D8m W₅Si₃ (110) with a hexagonal Be (101̄0) overlayer by r²SCAN+rVV10 => work of separation 3.85 J m-2, shortest nearest-neighbour distance across the interface 2.20 Å, contact potential V_c -0.122 eV
cubic perovskite RbCaF₃ (100) with a hexagonal BeO (112̄0) overlayer by r²SCAN+rVV10 => work of separation 1.12 J m-2, shortest nearest-neighbour distance across the interface 1.69 Å, interface dipole 2.92 eV
hexagonal Ru (101̄0) with a cubic TiC (100) overlayer by r²SCAN+rVV10 => work of separation 3.89 J m-2, shortest nearest-neighbour distance across the interface 1.99 Å, contact potential V_c -0.226 eV
cubic BeS (110) with a rutile-type IrO₂ (110) overlayer by r²SCAN+rVV10 (remark: this method failed a lab check: work of separation) => work of separation 1.07 J m-2
Cu (001)–V₂C (110) (ζ-Fe2N structure) interface by r²SCAN+rVV10 => work of separation 3.50 J m-2, W_adh (upper limit 2 × metal surface energy) 3.50 J m-2, Young's contact angle 42.9 °, film–substrate separation 1.59 Å
hexagonal InN (112̄0) with a hexagonal MoS₂ (0001) overlayer by r²SCAN+rVV10 => work of separation 0.468 J m-2, shortest nearest-neighbour distance across the interface 2.88 Å, interface dipole -0.262 eV
layered LiNbO₂ (0001) with a tetragonal MgF₂ (110) overlayer, coincidence cell 2 by r²SCAN+rVV10 => work of separation 0.496 J m-2, shortest nearest-neighbour distance across the interface 1.84 Å, interface dipole 1.35 eV
cubic TaN (100) with a fcc Cu (111) overlayer by r²SCAN+rVV10 => work of separation 2.21 J m-2, shortest nearest-neighbour distance across the interface 2.58 Å, contact potential V_c 1.69 eV
cubic ZnGa₂O₄ (111) with an orthorhombic SrCO₃ (001) overlayer by r²SCAN+rVV10 => work of separation 1.82 J m-2, shortest nearest-neighbour distance across the interface 2.03 Å, interface dipole -1.74 eV
cubic NaBr (100) with a tetragonal BiOI (001) overlayer by r²SCAN+rVV10 => work of separation 0.260 J m-2, shortest nearest-neighbour distance across the interface 3.27 Å, interface dipole 0.0350 eV
R-3 CaSnF6(11-20) on P42/nmc HfO2(001) by r²SCAN+rVV10 => work of separation 1.26 J m-2, shortest nearest-neighbour distance across the interface 1.95 Å, interface dipole 0.192 eV
Fm-3m TaC(100) on P6/mmm TaB2(10-11), fit 2 by r²SCAN+rVV10 => work of separation 2.09 J m-2, shortest nearest-neighbour distance across the interface 1.61 Å, contact potential V_c -0.796 eV
P-3m1 SnS2(0001) on P-6m2 InSe(0001) by r²SCAN+rVV10 => work of separation 0.219 J m-2, shortest nearest-neighbour distance across the interface 3.56 Å, interface dipole -0.0329 eV
Fm-3m CaF2(110) on I-42d AgAlTe2(101) by r²SCAN+rVV10 => work of separation 0.211 J m-2, shortest nearest-neighbour distance across the interface 2.39 Å, interface dipole -0.602 eV
Fm-3m Cu(100) on Pm-3m ScRh3(100) by r²SCAN+rVV10 => work of separation 4.07 J m-2, shortest nearest-neighbour distance across the interface 2.50 Å, contact potential V_c -0.312 eV
Fm-3m NaF(100) on P42/nmc HfO2(001) by r²SCAN+rVV10 => work of separation 0.604 J m-2, shortest nearest-neighbour distance across the interface 2.06 Å, interface dipole -2.21 eV
stack of two LiAuI₄ monolayers by r²SCAN+rVV10 => work of separation 0.256 J m-2, in-plane interlayer spring constant per unit area (k_∥) 17.0 GPa/nm, vertical distance between the layers' facing surface atoms 2.86 Å
orthorhombic OsP₂ (101) with an orthorhombic RuP₂ (101) overlayer by r²SCAN+rVV10 => work of separation 3.99 J m-2, shortest nearest-neighbour distance across the interface 2.37 Å, interface dipole -0.00516 eV
hexagonal ZrNi₃ (101̄0) with a rutile-type IrO₂ (100) overlayer, coincidence cell 3 by r²SCAN+rVV10 => work of separation 4.43 J m-2, shortest nearest-neighbour distance across the interface 1.86 Å, contact potential V_c 2.20 eV
tetragonal PbTiO₃ (100) with a cubic perovskite KTaO₃ (100) overlayer by r²SCAN+rVV10 => work of separation 1.16 J m-2, shortest nearest-neighbour distance across the interface 2.00 Å, interface dipole -2.43 eV
trigonal InSiTe₃ (0001) with a hexagonal GaS (0001) overlayer by r²SCAN+rVV10 => work of separation 0.213 J m-2, shortest nearest-neighbour distance across the interface 3.70 Å, interface dipole -0.00940 eV
cubic GaN (110) with an orthorhombic MoO₃ (100) overlayer by r²SCAN+rVV10 => work of separation 0.326 J m-2, shortest nearest-neighbour distance across the interface 2.07 Å, interface dipole 0.561 eV
monoclinic NbSb₂ (101̄) with an orthorhombic NiSi (001) overlayer by r²SCAN+rVV10 => work of separation 1.63 J m-2, shortest nearest-neighbour distance across the interface 2.40 Å, contact potential V_c -0.315 eV
tetragonal SnO₂ (100) with a rhombohedral Ni₃C (011̄2) overlayer by r²SCAN+rVV10 (remark: this method failed a lab check: work of separation) => work of separation 2.16 J m-2